Compound & Space group & Theory & Theoretical band gap [eV] \\
\hline
Ta$_{7}$Pb$_{2}$C$_{6}$ & P$\bar{3}$m1, trigonal & r2SCAN meta-GGA & 0.00 \\
ZnGa$_{2}$GeP$_{4}$ & I$\bar{4}$2m, tetragonal & G0W0 with spin-orbit coupling & 2.15 \\
Ca3CdZrTi3O12 & P2 & HSEsol & 3.80 \\
Zn2SnGeN4 & Pmn21 & HSE06 hybrid DFT & 1.94 \\